DFT results

crystal & space group & case & functional & remark & result \\
\hline
IGZO & P2/m & Se dopant on an O site, Ga and Zn ordered in rows, charge +3, spin 1/2, on the O site with 1 Ga and 3 In at a mean 2.15 Å, about C1 symmetry, nucleus: In with 5 O at 2.08 to 2.25 Å and 1 Se at 2.89 Å, 2.89 Å from the atom with the most spin & PBEsol on HSE06 geometries & this charge is never the stable one & ¹¹⁵In nuclear quadrupole coupling constant 197 MHz; ∫(ρ↑ − ρ↓) dV over the atom's Voronoi cell 0.012 electrons \\
bixbyite In2O3 & Ia-3 & Ga on In's site next to a vacancy of In, charge 0, spin 1/2, on the In site with 6 O at a mean 2.19 Å and the In site with 6 O at a mean 2.19 Å, about C1 symmetry, nucleus: In with 6 O at 2.13 to 2.44 Å, 3.28 Å from the atom with the most spin & HSE06 & - & ¹¹⁵In nuclear quadrupole coupling constant 211 MHz; η$_{Q}$ 0.38; ∫(ρ↑ − ρ↓) dV over the atom's Voronoi cell -0.001 electrons; PAW-sphere s spin population of the atom -0.001 electrons; p-orbital spin population in the atom's PAW sphere -0.001 electrons; integrated d spin density inside the atomic PAW sphere 0.001 electrons \\